| compound | system | method | remark | shortest lattice parameter of the pseudocubic cell [Å] | intermediate axis length of the pseudocubic unit cell [Å] | maximum pseudocubic lattice parameter [Å] |
|---|---|---|---|---|---|---|
| Al-doped tetragonal (P42/nmc) Hf₀.₅Zr₀.₅O₂ with Al on 6.25% of cation sites and compensating vacancies on 1.56% of O sites | no applied stress, one SQS realization with cell contents Hf₁₅Zr₁₅Al₂O₆₃ | LDA | not checked against measurements | 5.002 | 5.003 | 5.094 |
| gadolinium–cerium co-doped tetragonal HfO₂ (P42/nmc), on 12.5% and 6.25% of cation sites respectively, with 3.12% of O sites vacant as compensation | no applied stress, one SQS realization with cell contents Hf₂₆Gd₄Ce₂O₆₂ | LDA | not checked against measurements; the tetragonal cell is distorted, and is tetragonal only on average | 5.074 | 5.080 | 5.149 |